Simulation summary

When Ga$_5$Al$_3$N$_7$As (space group P3m1) is calculated with MACE-MPA-0 (machine-learned potential), the B$_0$ is 133 GPa.
When ordered Mg$_{0.25}$Zn$_{1.75}$SO (space group Cm) is calculated with GGA-PBEsol, the B$_0$ is 99 GPa.
We ran GGA-PBEsol on Li2BaSiS4 (space group I-42m) and found that its B$_0$ is 45 GPa.
When ordered CdSnP$_{0.5}$As$_{1.5}$ (space group C2) is calculated with PET-OMat-S+D3(BJ) (machine-learned potential), the B$_0$ is 53 GPa.
We ran PET-OMat-S (machine-learned potential) on HgZn3SeTe3 (space group P3m1) and found that its B$_0$ is 41 GPa.
We ran SevenNet-0 (machine-learned potential) on BaVNiAs2 (space group I-4m2) and found that its B$_0$ is 52 GPa.
When ScAg$_2$InO$_4$ (space group P$\bar{3}$m1) is calculated with GGA-PBEsol, the B$_0$ is 131 GPa.
When TiRhCu$_2$ (space group I4/mmm) is calculated with MACE-MPA-0 (machine-learned potential), the B$_0$ is 189 GPa.
We ran PET-MAD-S 1.6 (machine-learned potential) on TiCu$_2$ (space group P4/nmm) and found that its B$_0$ is 127 GPa.
We ran GGA-PBEsol on RhIrScSi₂ (space group I4̄m2) and found that its B$_0$ is 189 GPa.
When CaPb$_4$S$_5$ (space group Immm) is calculated with PET-MAD-S 1.6 (machine-learned potential), the B$_0$ is 56 GPa.
When ordered GaI$_{0.5}$Br$_{0.5}$ (space group C2/m) is calculated with rVV10, the B$_0$ is 17 GPa.
When ordered ZrCuGe$_{0.5}$Si$_{0.5}$P (space group P$\bar{4}$m2) is calculated with GGA-PBEsol, the B$_0$ is 149 GPa.
When TiYB₄ (space group Pmmm) is calculated with r²SCAN, the B$_0$ is 198 GPa.
When MoAl3 (space group P63/mmc) is calculated with EAM (force field) (remark: doubtful: the cell is unstable against strain in DFT), the B$_0$ is 67 GPa.
When BaPtAl3 (space group I4mm) is calculated with GGA-PBEsol, the B$_0$ is 75 GPa.